formula; symmetry; method; result
Ni3Pt; Cmmm, orthorhombic; r2SCAN meta-GGA; site-projected magnetic moment of Pt 0.34 μB
Gd3YO6; Cmc2_1, orthorhombic; r²SCAN shifted to the HSE06 gap; "RI (long-wavelength limit) 2.00; ion-clamped dielectric constant 3.98; real part of the complex refractive index at 589 nm 2.03; Δn(λ → ∞) 0.039; birefringence at 589 nm 0.041; constringence 41"